Calculated properties

C7H6CuIN4 (P-1); r2SCAN+rVV10; electron density-of-states effective mass 5.8 m_e; electron effective density of states (Nc) at 300 K 3.5e+20 per cm³; energy difference between the first and second conduction bands 0.22 eV; hole effective mass m_h* 4.9 m_e; density of states effective mass of holes 5.7 m_e; effective density of states in the valence band at 300 K 3.4e+20 per cm³
Al2O3 (P2/c); DFT (r2SCAN); electron density-of-states effective mass 0.40 m_e; electron effective density of states (Nc) at 300 K 6.4e+18 per cm³; energy difference between the first and second conduction bands 0.20 eV; hole effective mass m_h* 2.5 m_e; density of states effective mass of holes 4.3 m_e; effective density of states in the valence band at 300 K 2.3e+20 per cm³
Ag3InAs2O8 (C2/m); DFT (r2SCAN); electron density-of-states effective mass 0.31 m_e; electron effective density of states (Nc) at 300 K 4.3e+18 per cm³; energy difference between the first and second conduction bands 3.44 eV; hole effective mass m_h* 4.5 m_e; density of states effective mass of holes 6.5 m_e; effective density of states in the valence band at 300 K 4.1e+20 per cm³
MoTmO4 (C2/c); r2SCAN+U; electron density-of-states effective mass 1.3 m_e; electron effective density of states (Nc) at 300 K 3.8e+19 per cm³; E(next same-spin CB) − E(lowest CB) 0.60 eV; hole effective mass m_h* 7.0 m_e; density of states effective mass of holes 10 m_e; effective density of states in the valence band at 300 K 8.2e+20 per cm³
Pb2TlLiCl6 (R3); r2SCAN+rVV10; electron density-of-states effective mass 4.8 m_e; electron effective density of states (Nc) at 300 K 2.6e+20 per cm³; energy difference between the first and second conduction bands 0.14 eV; hole effective mass m_h* 1.0 m_e; density of states effective mass of holes 0.95 m_e; effective density of states in the valence band at 300 K 2.3e+19 per cm³
Hf2MnLi2Se6 (C2/m); DFT (r2SCAN); electron density-of-states effective mass 1.2 m_e; electron effective density of states (Nc) at 300 K 3.1e+19 per cm³; E(next same-spin CB) − E(lowest CB) 0.01 eV; hole effective mass m_h* 2.3 m_e; density of states effective mass of holes 3.3 m_e; effective density of states in the valence band at 300 K 1.5e+20 per cm³
FeCdF5 (C2/c); r2SCAN+U; electron density-of-states effective mass 34 m_e; electron effective density of states (Nc) at 300 K 5e+21 per cm³; E(next same-spin CB) − E(lowest CB) 0.00 eV; hole effective mass m_h* 1.8 m_e; density of states effective mass of holes 4.1 m_e; effective density of states in the valence band at 300 K 2.1e+20 per cm³
PdPm2RaO5 (P4/mbm); DFT (r2SCAN); electron density-of-states effective mass 9.0 m_e; electron effective density of states (Nc) at 300 K 6.8e+20 per cm³; energy difference between the first and second conduction bands 0.00 eV; hole effective mass m_h* 4.1 m_e; density of states effective mass of holes 7.5 m_e; effective density of states in the valence band at 300 K 5.2e+20 per cm³
orthorhombic TaLaO4; DFT (r2SCAN); electron density-of-states effective mass 1.8 m_e; electron effective density of states (Nc) at 300 K 5.8e+19 per cm³; energy difference between the first and second conduction bands 0.00 eV; hole effective mass m_h* 3.5 m_e; density of states effective mass of holes 11 m_e; effective density of states in the valence band at 300 K 8.8e+20 per cm³
CsFeC3N3 (Fm-3m); DFT (r2SCAN); electron density-of-states effective mass 8.9 m_e; electron effective density of states (Nc) at 300 K 6.7e+20 per cm³; energy difference between the first and second conduction bands 0.00 eV; hole effective mass m_h* 1.9 m_e; density of states effective mass of holes 5.7 m_e; effective density of states in the valence band at 300 K 3.4e+20 per cm³
Ga2(SeO3)3 (P63/m); DFT (r2SCAN); electron density-of-states effective mass 0.62 m_e; electron effective density of states (Nc) at 300 K 1.2e+19 per cm³; energy difference between the first and second conduction bands 0.36 eV; hole effective mass m_h* 12 m_e; density of states effective mass of holes 23 m_e; effective density of states in the valence band at 300 K 2.8e+21 per cm³
Mg2CdSeS2 (Cmc21); r2SCAN+rVV10; electron density-of-states effective mass 0.24 m_e; electron effective density of states (Nc) at 300 K 3e+18 per cm³; energy difference between the first and second conduction bands 1.08 eV; hole effective mass m_h* 2.3 m_e; density of states effective mass of holes 3.0 m_e; effective density of states in the valence band at 300 K 1.3e+20 per cm³
NH4SbF6 (C2/c); r2SCAN+rVV10; electron density-of-states effective mass 0.80 m_e; electron effective density of states (Nc) at 300 K 1.8e+19 per cm³; energy difference between the first and second conduction bands 0.70 eV; hole effective mass m_h* 29 m_e; density of states effective mass of holes 29 m_e; effective density of states in the valence band at 300 K 3.9e+21 per cm³
Sn2CeNaCl8 (P-1); r2SCAN+U; electron density-of-states effective mass 22 m_e; electron effective density of states (Nc) at 300 K 2.6e+21 per cm³; E(next same-spin CB) − E(lowest CB) 0.00 eV; energy separation to the opposite-spin conduction band minimum 0.80 eV; density of states effective mass of holes 21 m_e; effective density of states in the valence band at 300 K 2.5e+21 per cm³
C16H24N6O10 (P-1); r2SCAN+rVV10; electron density-of-states effective mass 10 m_e; electron effective density of states (Nc) at 300 K 7.9e+20 per cm³; energy difference between the first and second conduction bands 0.02 eV; hole effective mass m_h* 7.3 m_e; density of states effective mass of holes 6.7 m_e; effective density of states in the valence band at 300 K 4.4e+20 per cm³
C12H8Cl2N2O2Os (Pc); r2SCAN+rVV10; electron density-of-states effective mass 8.8 m_e; electron effective density of states (Nc) at 300 K 6.6e+20 per cm³; energy difference between the first and second conduction bands 0.00 eV; hole effective mass m_h* 11 m_e; density of states effective mass of holes 9.4 m_e; effective density of states in the valence band at 300 K 7.2e+20 per cm³
Ag2TeI4 (I4/m); r2SCAN+rVV10; electron density-of-states effective mass 2.7 m_e; electron effective density of states (Nc) at 300 K 1.1e+20 per cm³; energy difference between the first and second conduction bands 0.20 eV; hole effective mass m_h* 2.1 m_e; density of states effective mass of holes 4.7 m_e; effective density of states in the valence band at 300 K 2.5e+20 per cm³
TiIn2TlBr6 (P-1); r2SCAN+U+rVV10; electron density-of-states effective mass 3.3 m_e; electron effective density of states (Nc) at 300 K 1.5e+20 per cm³; E(next same-spin CB) − E(lowest CB) 0.02 eV; energy separation to the opposite-spin conduction band minimum 0.66 eV; hole effective mass m_h* 1.7 m_e; density of states effective mass of holes 1.4 m_e
FrLiZnPo2 (I-4m2); r2SCAN+rVV10; electron density-of-states effective mass 0.11 m_e; electron effective density of states (Nc) at 300 K 8.9e+17 per cm³; energy difference between the first and second conduction bands 1.66 eV; hole effective mass m_h* 0.76 m_e; density of states effective mass of holes 1.9 m_e; effective density of states in the valence band at 300 K 6.6e+19 per cm³
PtRbAtO6 (P312); DFT (r2SCAN); electron density-of-states effective mass 3.0 m_e; electron effective density of states (Nc) at 300 K 1.3e+20 per cm³; energy difference between the first and second conduction bands 1.98 eV; hole effective mass m_h* 4.7 m_e; density of states effective mass of holes 12 m_e; effective density of states in the valence band at 300 K 9.8e+20 per cm³
SrGa2I6 (R3); r2SCAN+rVV10; electron density-of-states effective mass 4.3 m_e; electron effective density of states (Nc) at 300 K 2.3e+20 per cm³; energy difference between the first and second conduction bands 0.57 eV; hole effective mass m_h* 2.4 m_e; density of states effective mass of holes 5.1 m_e; effective density of states in the valence band at 300 K 2.9e+20 per cm³
SrTlLiCl4 (P21/m); r2SCAN+rVV10; electron density-of-states effective mass 1.8 m_e; electron effective density of states (Nc) at 300 K 6e+19 per cm³; energy difference between the first and second conduction bands 0.00 eV; hole effective mass m_h* 1.7 m_e; density of states effective mass of holes 2.7 m_e; effective density of states in the valence band at 300 K 1.1e+20 per cm³
RbTlS2 (I4/mcm); r2SCAN+rVV10; electron density-of-states effective mass 0.49 m_e; electron effective density of states (Nc) at 300 K 8.7e+18 per cm³; energy difference between the first and second conduction bands 0.89 eV; hole effective mass m_h* 1.4 m_e; density of states effective mass of holes 3.0 m_e; effective density of states in the valence band at 300 K 1.3e+20 per cm³
CuYTeS (P21/c); DFT (r2SCAN); electron density-of-states effective mass 1.1 m_e; electron effective density of states (Nc) at 300 K 2.8e+19 per cm³; energy difference between the first and second conduction bands 1.04 eV; hole effective mass m_h* 0.63 m_e; density of states effective mass of holes 0.86 m_e; effective density of states in the valence band at 300 K 2e+19 per cm³
Np2AgLi3S6 (C2/m); DFT (r2SCAN); electron density-of-states effective mass 12 m_e; electron effective density of states (Nc) at 300 K 1.1e+21 per cm³; E(next same-spin CB) − E(lowest CB) 0.00 eV; hole effective mass m_h* 0.86 m_e; density of states effective mass of holes 1.5 m_e; effective density of states in the valence band at 300 K 4.6e+19 per cm³
GaAgGeO4 (I-4); DFT (r2SCAN); electron density-of-states effective mass 0.34 m_e; electron effective density of states (Nc) at 300 K 5e+18 per cm³; hole effective mass m_h* 4.2 m_e; density of states effective mass of holes 13 m_e; effective density of states in the valence band at 300 K 1.2e+21 per cm³; energy spacing of the two uppermost valence bands 0.57 eV
CeRb2Br2Cl4 (I4/mmm); r2SCAN+rVV10; electron density-of-states effective mass 40 m_e; electron effective density of states (Nc) at 300 K 6.2e+21 per cm³; energy difference between the first and second conduction bands 0.20 eV; hole effective mass m_h* 1.8 m_e; density of states effective mass of holes 4.8 m_e; effective density of states in the valence band at 300 K 2.6e+20 per cm³
TiLaRbO4 (P4/nmm); DFT (r2SCAN); electron density-of-states effective mass 2.3 m_e; electron effective density of states (Nc) at 300 K 9e+19 per cm³; energy difference between the first and second conduction bands 0.00 eV; hole effective mass m_h* 8.1 m_e; density of states effective mass of holes 16 m_e; effective density of states in the valence band at 300 K 1.7e+21 per cm³
Zn2HgRb2Se4 (C2/m); r2SCAN+rVV10; electron density-of-states effective mass 0.29 m_e; electron effective density of states (Nc) at 300 K 3.9e+18 per cm³; energy difference between the first and second conduction bands 1.11 eV; hole effective mass m_h* 0.80 m_e; density of states effective mass of holes 2.3 m_e; effective density of states in the valence band at 300 K 8.8e+19 per cm³
MnTl2CsCl5 (I4/mcm); r2SCAN+U+rVV10; electron density-of-states effective mass 0.84 m_e; electron effective density of states (Nc) at 300 K 1.9e+19 per cm³; E(next same-spin CB) − E(lowest CB) 0.25 eV; hole effective mass m_h* 1.4 m_e; density of states effective mass of holes 4.7 m_e; effective density of states in the valence band at 300 K 2.6e+20 per cm³
FrFeS2 (C2/c); r2SCAN+rVV10; electron density-of-states effective mass 5.4 m_e; electron effective density of states (Nc) at 300 K 3.2e+20 per cm³; E(next same-spin CB) − E(lowest CB) 0.05 eV; hole effective mass m_h* 1.5 m_e; density of states effective mass of holes 2.1 m_e; effective density of states in the valence band at 300 K 7.8e+19 per cm³
Cs4InCl5 (I4); r2SCAN+rVV10; electron density-of-states effective mass 3.8 m_e; electron effective density of states (Nc) at 300 K 1.9e+20 per cm³; energy difference between the first and second conduction bands 0.28 eV; hole effective mass m_h* 2.0 m_e; density of states effective mass of holes 5.6 m_e; effective density of states in the valence band at 300 K 3.3e+20 per cm³